DFT results

Zn$_{\mathrm{Al}}^{0}$ in Al$_{2}$Zn$_{9}$Sc$_{3}$ [C2/m] (supercell of 28 atoms) was studied in DFT-HSE06, where its electronic density of states near the Fermi level (within about 0.4 eV) equals 0.340 states/eV per atom.

Re$_{2}$Mo$_{2}$S$_{5}$Te$_{3}$ [Pm] was studied in r2SCAN+rVV10+SOC, where its electronic density of states near the Fermi level (within about 0.4 eV) equals 0.399 states/eV per atom.

A neutral B interstitial in Ag7Al [P-1] (24-atom cell) was studied in DFT (LDA), where its electronic density of states near the Fermi level (within about 0.4 eV) equals 0.259 states/eV per atom.

Within DFT (LDA), Se$_{\mathrm{Te}}$ (next to 3 Ta) in TaHf$_{2}$S$_{4}$Te$_{2}$ [P3m1] (1 of 8 replaced) is found to have an electronic density of states near the Fermi level (within about 0.4 eV) of 0.362 states/eV per atom.